compound; symmetry; case; method; remark; result
interstitial Ag in a-Si:H with 10 at.% H; -; q = 0, average of the lowest-energy sites of the cells; DFT (r2SCAN); "this method missed its lab check; a learned potential made the glass; charge or spin leaves the guest in some cells"; first-neighbour distance of the Ag atom 2.32 angstrom
Ti; P6_3/mmc; Ag_Ti at the (0001) I2 stacking fault; DFT (r2SCAN); this method probably overstates the magnetism; "shortest interatomic distance from Ag at the site adjacent to the fault plane (closest site) 2.928 angstrom; Ag nearest-neighbour distance far from the fault plane 2.887 angstrom; relaxation volume far from the fault -0.7 Å^3"